DFT results

Gd-substituted wurtzite AlN (4.17% cation-site substitution), stress-free, single Al46Gd2N48 special quasirandom structure, lowest-barrier path found without constraints for polarization reversal in 48 formula units by HSE06 on r2SCAN+rVV10 geometries (remark: not checked against measurements) -> polarization reversal barrier 79.9 meV per formula unit